DFT results

With rev-vdW-DF2//r2SCAN+rVV10, we obtain for the reaction C5H13O2Si* + H* → C3H8 + C2H6O2Si* at a full inhibitor layer of trimethoxy(propyl)silane (bound by Si(nPr)(OMe)3 + H* → SiC5H13O2* + CH4O; 2.8 per nm²) on amorphous SiO2 with 4.1 OH per nm² (1.45 nm² cell) (remark: r2SCAN+rVV10 missed its lab check on layers' densities and losses; one patch of a glass that a learned potential made; the slab has a lower form) a ΔE_r (products adsorbed on the surface) of -0.80 eV, a reaction energy to the separated products of -0.66 eV and a reaction energy for desorption of the gaseous product of 0.14 eV.

Calculations on the elementary step Al(CH3)3* + * → Al(CH3)2* + CH3* on Cu(111) with rev-vdW-DF2 (remark: this method puts whole depositions too far uphill) yield a ΔE of reaction with adsorbates at infinite separation of 0.06 eV.

Calculations on the reaction CuCl* + Al* → AlCl* + Cu* on Al-terminated θ-CuAl2(001) with optB88-vdW//rev-vdW-DF2 (remark: this method puts whole depositions too far uphill; the surface itself rearranges) yield a ΔE of reaction with adsorbates at infinite separation of 0.24 eV.

With r2SCAN+rVV10//rev-vdW-DF2, we obtain for the reaction Pt(MeCp)* → Pt(cyclo[C(CH2)CHCHCHCH])* + H* on Si-terminated PtSi(011) (axes b < a < c) (remark: this method puts whole depositions too far uphill) a ΔE of reaction with adsorbates at infinite separation of -1.09 eV.

With RPBE//rev-vdW-DF2, we obtain for the surface reaction CH2NH* → CHNH* + H* on the Ni-terminated δ-Ni2Si(100) surface (axes b < a < c) (remark: not checked against measurements) a ΔE of reaction with adsorbates at infinite separation of 0.04 eV.

With r2SCAN+rVV10//rev-vdW-DF2, we obtain for the decomposition of chemisorbed or physisorbed Al(CH3)2Cl2 to surface-bound Al(CH3)2Cl and Cl on Al/Sc-terminated Al3Sc(111) (remark: this method puts whole depositions too far uphill) a ΔE of reaction with adsorbates at infinite separation of -0.42 eV.

With rev-vdW-DF2//r2SCAN+rVV10, we obtain for the reaction AlMe2(OiPr) → C5H12AlO* + H* (by C-H scission; AlMe2(OiPr) = isopropoxodimethylaluminium) on bare ruthenium(0001) (1.01 nm² cell) (remark: not checked against measurements) a ΔE_r for forming the adsorbed products from the non-interacting reactants of -2.98 eV.

With r2SCAN+rVV10//rev-vdW-DF2, we obtain for the MoSi2(10-11) surface reaction CH3O* → HCHO* + H* (hexagonal crystal structure, Si-terminated slab) (remark: not checked against measurements) a ΔE of reaction with adsorbates at infinite separation of 0.09 eV.

Calculations on the reaction Me-amd* → CH3NC(CH3)NCH2* + H* on Al/Rh-terminated RhAl(110) (Me-amd: N,N'-dimethylacetamidinate) with optB88-vdW//rev-vdW-DF2 (remark: not checked against measurements) yield a ΔE of reaction with adsorbates at infinite separation of -0.02 eV.

With RPBE//rev-vdW-DF2, we obtain for iodine transfer from adsorbed Ta(NH2)I4 to the N-terminated ε-TaN(10-11) surface to form adsorbed Ta(NH2)I3 (remark: this method puts whole depositions too far uphill) a ΔE of reaction with adsorbates at infinite separation of -1.15 eV.

With optB88-vdW//r2SCAN+rVV10, we obtain for the reaction Mo(CO)6 → Mo(CO)5* + CO on H-covered Si0.5Ge0.5(100)-(2×1) in which both atoms of every dimer carry one H each (1.22 nm² cell) (remark: not checked against measurements; one random arrangement of the alloy) a ΔE_r for forming the adsorbed products from the non-interacting reactants of 0.11 eV, an overall energy change of reaction from isolated reactants to isolated products of 0.36 eV and a reaction energy for desorption of the gaseous product of 0.25 eV.

With RPBE//rev-vdW-DF2, we obtain for SiH4(ads) → SiH3(ads) + H(ads) on Mo(110) at a F precoverage of 7.1 nm⁻² (1.12 nm² cell) (remark: not checked against measurements; the layer rearranges into a higher form than its reference, and a lower one may exist; an adsorbed state may be short-lived; it may split as it lands) a ΔE of reaction with adsorbates at infinite separation of -0.29 eV.

With rev-vdW-DF2//r2SCAN+rVV10, we obtain for the reaction Hf(NMe2)4 → Hf(NMe2)3* + NMe2* (Hf(NMe2)4 = tetrakis(dimethylamido)hafnium) at a full inhibitor layer of aniline (bound by aniline + OH* → C6H6N* + H2O; 4.2 per nm²), less one molecule per cell, on Cu native-oxide surrogate, Cu2O(100) with 5.6 bridging OH per square nanometer (1.43 nm² cell) (remark: not checked against measurements; a product has no bond to the surface, and might desorb; a surface atom is drawn up, over an unknown barrier) a ΔE_r for forming the adsorbed products from the non-interacting reactants of -0.27 eV.

With RPBE//rev-vdW-DF2, we obtain for the decomposition of chemisorbed or physisorbed Ti(NH)I2 to surface-bound TiNI2 and H on N/Ti-terminated TiN(100) (remark: this method puts whole depositions too far uphill) a ΔE of reaction with adsorbates at infinite separation of 0.70 eV.

With optB88-vdW//rev-vdW-DF2, we obtain for the reaction Mo(NH2)Br* → Mo(HBr)(NH)* on Mo/N-terminated β-Mo2N(001) (remark: this method puts whole depositions too far uphill; the program warned about an electronic state) a ΔE of reaction with adsorbates at infinite separation of 2.62 eV.

With rev-vdW-DF2//r2SCAN+rVV10, we obtain for the reaction O-H* + HfCp2Me2 → O-Hf(C5H5)2Me* + CH4 (HfCp2Me2 = bis(cyclopentadienyl)dimethylhafnium) on OH/NH-covered β-Si3N4(0001), with 6.0 OH nm⁻² and 6.0 NH nm⁻² (1.50 nm² cell) (remark: not checked against measurements; the slab has a lower form) a ΔE_r for forming the adsorbed products from the non-interacting reactants of -2.44 eV, an overall energy change of reaction from isolated reactants to isolated products of -2.28 eV and a reaction energy for desorption of the gaseous product of 0.16 eV.